Computed values

When an O atom (bonded to 1 In, 1 Ga and 1 Zn at 1.83 to 2.12 Å) in amorphous-phase InGaZnO4 (undefected host, quenched structure no. 7) is calculated with r2SCAN meta-GGA (remark: such values missed their lab check; a learned potential made the glass), the ¹⁷O quadrupolar coupling constant C_Q is 5.18 MHz and the EFG asymmetry parameter η is 0.30.